When the Σ67 (337)[1-10] symmetric tilt grain boundary in diamond-cubic Ge is calculated with DFT (r2SCAN) (remark: a lower structure may exist; may depend on the cell's size), the shortest Ge-Ge distance is 2.40 Å.